DFT results

| compound | symmetry | functional | result |
|---|---|---|---|
| PbLa2TiO6 | P21/c | PBEsol+U | electron effective mass m* 0.74 m0 |
| La6As2SbBiP2 | C2/m | HSE06 hybrid DFT | atomic volume 31.0 A^3/atom |